r²SCAN+rVV10 gives a-Ta0.93Ti0.07O2.465 (remark: a learned potential made the glass) a harmonic heat capacity (100 K) of 0.130 J/(g K), a harmonic heat capacity (150 K) of 0.191 J/(g K), a harmonic heat capacity (200 K) of 0.238 J/(g K), a harmonic heat capacity (250 K) of 0.274 J/(g K), a harmonic heat capacity (300 K) of 0.301 J/(g K) and a harmonic heat capacity (400 K) of 0.338 J/(g K).
r²SCAN predicts that B16Fe76Ta8 metallic glass (remark: a learned potential made the glass) has a harmonic heat capacity (500 K) of 0.404 J/(g K) and a harmonic heat capacity (600 K) of 0.410 J/(g K).
r²SCAN+rVV10 gives a-(Na2O)0.25(SiO2)0.75 (remark: a learned potential made the glass) a harmonic heat capacity (500 K) of 1.02 J/(g K) and a harmonic heat capacity (600 K) of 1.07 J/(g K).
r²SCAN+rVV10 gives amorphous Sb38Ge29Se33 (remark: a learned potential made the glass) a harmonic heat capacity (100 K) of 0.197 J/(g K), a harmonic heat capacity (150 K) of 0.230 J/(g K), a harmonic heat capacity (200 K) of 0.244 J/(g K), a harmonic heat capacity (250 K) of 0.252 J/(g K), a harmonic heat capacity (300 K) of 0.256 J/(g K) and a harmonic heat capacity (400 K) of 0.261 J/(g K).
r²SCAN predicts that B13Co65Fe15Ta7 metallic glass (remark: a learned potential made the glass) has a harmonic heat capacity (500 K) of 0.392 J/(g K) and a harmonic heat capacity (600 K) of 0.397 J/(g K).
r²SCAN+rVV10 predicts that amorphous B47N46C7 at 3.114 g/cm³ (remark: a learned potential made the glass; the glass is under strong stress) has a harmonic heat capacity (500 K) of 1.30 J/(g K) and a harmonic heat capacity (600 K) of 1.46 J/(g K).
r²SCAN+rVV10 predicts that a-As13S11Sb20Se56 (remark: a learned potential made the glass) has a harmonic heat capacity (500 K) of 0.299 J/(g K) and a harmonic heat capacity (600 K) of 0.301 J/(g K).
r²SCAN+rVV10 predicts that a-Si0.73B0.27O1.865 (remark: a learned potential made the glass; the cells have voids) has a harmonic heat capacity (100 K) of 0.278 J/(g K), a harmonic heat capacity (150 K) of 0.427 J/(g K), a harmonic heat capacity (200 K) of 0.555 J/(g K), a harmonic heat capacity (250 K) of 0.666 J/(g K), a harmonic heat capacity (300 K) of 0.762 J/(g K) and a harmonic heat capacity (400 K) of 0.912 J/(g K).
r²SCAN+rVV10 predicts that amorphous Ge50Sb20S30 (remark: a learned potential made the glass) has a harmonic heat capacity (500 K) of 0.346 J/(g K) and a harmonic heat capacity (600 K) of 0.348 J/(g K).
r²SCAN+rVV10 predicts that a-SiOxNy (N/(N+O) = 0.67) (remark: a learned potential made the glass) has a harmonic heat capacity (500 K) of 0.958 J/(g K) and a harmonic heat capacity (600 K) of 1.03 J/(g K).
r²SCAN gives B22Fe71Zr7 metallic glass (remark: a learned potential made the glass) a harmonic heat capacity (500 K) of 0.485 J/(g K) and a harmonic heat capacity (600 K) of 0.493 J/(g K).
r²SCAN predicts that B26Fe62Mo12 metallic glass (remark: a learned potential made the glass) has a harmonic heat capacity (500 K) of 0.475 J/(g K) and a harmonic heat capacity (600 K) of 0.485 J/(g K).
r²SCAN+rVV10 gives a-Hf0.82Ta0.18O2.09 (remark: a learned potential made the glass) a harmonic heat capacity (100 K) of 0.116 J/(g K), a harmonic heat capacity (150 K) of 0.171 J/(g K), a harmonic heat capacity (200 K) of 0.215 J/(g K), a harmonic heat capacity (250 K) of 0.249 J/(g K), a harmonic heat capacity (300 K) of 0.273 J/(g K) and a harmonic heat capacity (400 K) of 0.305 J/(g K).
r²SCAN+rVV10 gives amorphous As50Sn15Te35 (remark: a learned potential made the glass) a harmonic heat capacity (500 K) of 0.246 J/(g K) and a harmonic heat capacity (600 K) of 0.247 J/(g K).
r²SCAN+rVV10 predicts that a-Al0.78P0.22O1.72 (remark: a learned potential made the glass) has a harmonic heat capacity (100 K) of 0.239 J/(g K), a harmonic heat capacity (150 K) of 0.403 J/(g K), a harmonic heat capacity (200 K) of 0.546 J/(g K), a harmonic heat capacity (250 K) of 0.665 J/(g K), a harmonic heat capacity (300 K) of 0.762 J/(g K) and a harmonic heat capacity (400 K) of 0.902 J/(g K).
r²SCAN+rVV10 predicts that a-Hf0.93Al0.07OxNy (N/(N+O) = 0.5) (remark: a learned potential made the glass) has a harmonic heat capacity (100 K) of 0.109 J/(g K), a harmonic heat capacity (150 K) of 0.158 J/(g K), a harmonic heat capacity (200 K) of 0.198 J/(g K), a harmonic heat capacity (250 K) of 0.228 J/(g K), a harmonic heat capacity (300 K) of 0.251 J/(g K) and a harmonic heat capacity (400 K) of 0.280 J/(g K).
r²SCAN predicts that B15Co55Fe22Ga8 metallic glass (remark: a learned potential made the glass) has a harmonic heat capacity (500 K) of 0.458 J/(g K) and a harmonic heat capacity (600 K) of 0.464 J/(g K).
r²SCAN+rVV10 gives a-As31S25Sb26Se18 (remark: a learned potential made the glass) a harmonic heat capacity (100 K) of 0.218 J/(g K), a harmonic heat capacity (150 K) of 0.263 J/(g K), a harmonic heat capacity (200 K) of 0.286 J/(g K), a harmonic heat capacity (250 K) of 0.298 J/(g K), a harmonic heat capacity (300 K) of 0.305 J/(g K) and a harmonic heat capacity (400 K) of 0.313 J/(g K).
r²SCAN+rVV10 gives a-Zr0.58Pb0.37Ba0.05O1.58 (remark: a learned potential made the glass) a harmonic heat capacity (100 K) of 0.156 J/(g K), a harmonic heat capacity (150 K) of 0.219 J/(g K), a harmonic heat capacity (200 K) of 0.266 J/(g K), a harmonic heat capacity (250 K) of 0.298 J/(g K), a harmonic heat capacity (300 K) of 0.322 J/(g K) and a harmonic heat capacity (400 K) of 0.350 J/(g K).
r²SCAN+rVV10 gives a-Hf0.82Si0.13Y0.05O1.975 (remark: a learned potential made the glass) a harmonic heat capacity (100 K) of 0.124 J/(g K), a harmonic heat capacity (150 K) of 0.183 J/(g K), a harmonic heat capacity (200 K) of 0.231 J/(g K), a harmonic heat capacity (250 K) of 0.267 J/(g K), a harmonic heat capacity (300 K) of 0.294 J/(g K) and a harmonic heat capacity (400 K) of 0.330 J/(g K).
r²SCAN+rVV10 predicts that a-Hf0.53Zr0.47O2 (remark: a learned potential made the glass) has a harmonic heat capacity (500 K) of 0.395 J/(g K) and a harmonic heat capacity (600 K) of 0.408 J/(g K).
r²SCAN+rVV10 gives a-Ta0.39La0.33Hf0.28O2.03 (remark: a learned potential made the glass) a harmonic heat capacity (500 K) of 0.342 J/(g K) and a harmonic heat capacity (600 K) of 0.352 J/(g K).
r²SCAN+rVV10 gives a-Si–B–N–H (29 at.% Si, 42 at.% B, 13 at.% N and 16 at.% H, density 2.162 g/cm³) (remark: a learned potential made the glass) a harmonic heat capacity (500 K) of 1.26 J/(g K) and a harmonic heat capacity (600 K) of 1.35 J/(g K).
r²SCAN+rVV10 gives a-Si0.53Mg0.3Al0.17O1.615 (remark: a learned potential made the glass) a harmonic heat capacity (100 K) of 0.272 J/(g K), a harmonic heat capacity (150 K) of 0.440 J/(g K), a harmonic heat capacity (200 K) of 0.579 J/(g K), a harmonic heat capacity (250 K) of 0.693 J/(g K), a harmonic heat capacity (300 K) of 0.786 J/(g K) and a harmonic heat capacity (400 K) of 0.920 J/(g K).
r²SCAN+rVV10 gives a-Al0.51Ta0.49O1.99 (remark: a learned potential made the glass) a harmonic heat capacity (100 K) of 0.145 J/(g K), a harmonic heat capacity (150 K) of 0.225 J/(g K), a harmonic heat capacity (200 K) of 0.292 J/(g K), a harmonic heat capacity (250 K) of 0.345 J/(g K), a harmonic heat capacity (300 K) of 0.386 J/(g K) and a harmonic heat capacity (400 K) of 0.442 J/(g K).
r²SCAN+rVV10 gives a-Sb17Se32Te51 (remark: a learned potential made the glass) a harmonic heat capacity (500 K) of 0.222 J/(g K) and a harmonic heat capacity (600 K) of 0.223 J/(g K).
r²SCAN+rVV10 gives a-Ge44Sb17Se39 (remark: a learned potential made the glass) a harmonic heat capacity (500 K) of 0.294 J/(g K) and a harmonic heat capacity (600 K) of 0.295 J/(g K).
r²SCAN predicts that W0.5Zr0.5 metallic glass (remark: a learned potential made the glass) has a harmonic heat capacity (100 K) of 0.132 J/(g K), a harmonic heat capacity (150 K) of 0.156 J/(g K), a harmonic heat capacity (200 K) of 0.166 J/(g K), a harmonic heat capacity (250 K) of 0.171 J/(g K), a harmonic heat capacity (300 K) of 0.174 J/(g K) and a harmonic heat capacity (400 K) of 0.177 J/(g K).
r²SCAN+rVV10 predicts that a-In0.56Zn0.44O1.28 (remark: a learned potential made the glass) has a harmonic heat capacity (100 K) of 0.189 J/(g K), a harmonic heat capacity (150 K) of 0.270 J/(g K), a harmonic heat capacity (200 K) of 0.330 J/(g K), a harmonic heat capacity (250 K) of 0.373 J/(g K), a harmonic heat capacity (300 K) of 0.403 J/(g K) and a harmonic heat capacity (400 K) of 0.440 J/(g K).
r²SCAN+rVV10 predicts that a-P8Sb30Te62 (remark: a learned potential made the glass) has a harmonic heat capacity (100 K) of 0.173 J/(g K), a harmonic heat capacity (150 K) of 0.191 J/(g K), a harmonic heat capacity (200 K) of 0.199 J/(g K), a harmonic heat capacity (250 K) of 0.203 J/(g K), a harmonic heat capacity (300 K) of 0.205 J/(g K) and a harmonic heat capacity (400 K) of 0.208 J/(g K).
r²SCAN+rVV10 gives amorphous Sn45In32Ga23 oxide (remark: a learned potential made the glass) a harmonic heat capacity (100 K) of 0.165 J/(g K), a harmonic heat capacity (150 K) of 0.244 J/(g K), a harmonic heat capacity (200 K) of 0.306 J/(g K), a harmonic heat capacity (250 K) of 0.353 J/(g K), a harmonic heat capacity (300 K) of 0.387 J/(g K) and a harmonic heat capacity (400 K) of 0.430 J/(g K).
r²SCAN+rVV10 gives amorphous In17Te75Se8 (remark: a learned potential made the glass) a harmonic heat capacity (100 K) of 0.172 J/(g K), a harmonic heat capacity (150 K) of 0.188 J/(g K), a harmonic heat capacity (200 K) of 0.195 J/(g K), a harmonic heat capacity (250 K) of 0.199 J/(g K), a harmonic heat capacity (300 K) of 0.201 J/(g K) and a harmonic heat capacity (400 K) of 0.203 J/(g K).